DFT results

Q: What does r2SCAN+rVV10 give for RhPd₄Ga₂Ge (Pbam, no. 55)?
A: The net spin moment is 0.00 μB/atom.

Q: What does r2SCAN give for KLa3Te4 (R-3m)?
A: The formation energy is -1.79 eV/atom.

Q: What does r2SCAN give for Mg₃Zn₈AlTe₁₂(010) (P1, no. 1) (remark: may be polar)?
A: The surface energy per unit area is 0.38 J m⁻².

Q: What does r2SCAN give for Zr₂PbC(101̄1) (P6₃/mmc, no. 194)?
A: The surface energy per unit area is 1.63 J m⁻².